We ran PET-OMat-S (machine-learned potential) on ordered Sn$_{0.125}$Si$_{0.875}$ (space group #38) (pressurized to 1.5 GPa) and found that its average volume per atom is 22 Å³/atom.